Task: estimate the DFT (PBE) result for ordered EuTe0.5S0.5 in R-3m.
Answer: calculated density 6.49 g cm⁻³, decomposition energy ΔEd (compound minus competing phases) 41 meV atom⁻¹, cohesive energy 4.24 eV/atom and DOS(EF) 0.39 per eV per atom

Q: What does r2SCAN meta-GGA give for matlockite-type BaClF in P4/nmm?
A: The magnetic moment per atom is 0.00 μB/atom.

Task: estimate the DFT (PBE) result for As2MgO6 in P42/mnm.
Answer: calculated density 5.07 g cm⁻³, decomposition energy ΔEd (compound minus competing phases) 121 meV atom⁻¹ and cohesive energy 4.36 eV/atom

Task: estimate the r2SCAN meta-GGA result for CuMgMn3O8 in C2/m.
Answer: magnetic moment per atom 0.00 μB/atom